Simulation summary

Calculations on V_OH defect (one H inside an O vacancy) in a-Ga-Sn-Zn-O with Ga:Sn:Zn = 1:2:4 (E_F = CBM, chemical-potential references ½O2, ½H2) with DD-PBE0 (remark: a learned potential made the glass; not checked against measurements) yield a standard deviation of the site-dependent formation energy for the charge state q = +1 of 0.44 eV.
Calculations on an unsupported 0.78-nm-thick nanosheet with (10-10) faces, made of Cu2Al3 in P-3m1 (thickness 7 atomic layers, two Al-terminated surfaces, T = 300 K, I ∥ [0001]) with r2SCAN (remark: not checked against measurements) yield a width-normalised Sharvin conductance G_Sh/W of 5.09 G₀/nm, a ballistic conductance normalised to cross-sectional area of 0.505 ×10¹⁵ S/m², an area-normalized ballistic conductance relative to bulk of 0.950 and an electrical conductivity normalized to the bulk value for the same constant relaxation time of 0.615.
Calculations on an ordered alloy with As substituting for 1 of 8 P atoms in InP in F-43m (charge-neutral In8P7As cell with F-43m symmetry, under [111] uniaxial tensile stress, remaining stresses zero) with HSE06 on r²SCAN geometries (remark: on a coarse k-mesh that may miss the band edges) yield a HOMO–LUMO gap at the maximum r2SCAN stress (zero if the dopant introduces carriers) of 0.09 eV.
Calculations on Pt on Ga's site in zinc-blende GaP in F-43m (in its lowest form at each charge) with HSE06 (remark: the spin is unsure; not checked against measurements) yield a defect relaxation volume for q = 0 of -1.5 Å³, a formation energy sensitivity to equibiaxial tensile strain in the (001) plane for the defect with charge 0, ∂E_form/∂ε of 9 meV/% and a dE_f/dε (uniaxial stress ∥ [110], tensile ε > 0, q = 0) of 5 meV/%.